hexagonal germanium diiodide (GeI2) (P63mc, no. 186), using the GeAt2 cell parameters; rev-vdW-DF2; mean electron mass: 0.30 m_e
cubic Cs2KVI6 (Fm-3m, no. 225); PBEsol+SOC (remark: doubtful: the average over energy may be far from the value at the Fermi level itself, and can even change the other way); density of states within about 0.2 eV of the Fermi level: 0.751 states/eV per atom
rhombohedral Mo3Si4C7 (R3m, no. 160), at 7.5 GPa; PBEsol; density of states within about 0.4 eV of the Fermi level: 0.352 states/eV per atom
rhombohedral Ga4Al2N3AsP2 (R3, no. 146); WC; density of states within about 0.4 eV of the Fermi level: 0.083 states/eV per atom
monoclinic GaAlBSb3 (Cm, no. 8); PBEsol; shear modulus (Hill average): 39.17 GPa; Young's modulus (Hill average): 97.75 GPa; Poisson's ratio (Hill average): 0.248; Vickers hardness (empirical estimate): 5.915 GPa; longitudinal speed of sound in a polycrystal: 4.713 km/s; transverse speed of sound in a polycrystal: 2.729 km/s
rhombohedral MgHg3S4 (R3m, no. 160), under uniaxial strain of +1% in the [1-100] direction; HSE06; volume: 25.3 Å³/atom
hexagonal Co7Ag (P-6m2, no. 187), under uniaxial strain of +1.2% in the [11-20] direction; EAM (force field); energy relative to the unstrained cell: 0.634 meV/atom; uniaxial stress, positive in tension: 1.385 GPa
tetragonal Ga2AlP2As (I4/mmm, no. 139); BEEF-vdW; energy of formation: -0.05 eV/atom